DFT results

MACE-MPA-0 (machine-learned potential) gives HfZr2SiO8 [R-3m] a wavenumber of the lowest-lying optical phonon at the Brillouin zone centre (negative if imaginary) of -298.0 cm⁻¹.

PET-MAD-S 1.6 (machine-learned potential) gives KSr2AsI2 [P-6m2] a wavenumber of the lowest-lying optical phonon at the Brillouin zone centre (negative if imaginary) of 43.39 cm⁻¹.

DFT (LDA) predicts that InGaPSb [P3m1] (-1.2% (0001) biaxial strain) has a wavenumber of the lowest-lying optical phonon at the Brillouin zone centre (negative if imaginary) of 41.67 cm⁻¹.

DFT-PBE predicts that CuPt-type InAlP2 (-1.5% (0001) biaxial strain) has a wavenumber of the lowest-lying optical phonon at the Brillouin zone centre (negative if imaginary) of 76.72 cm⁻¹.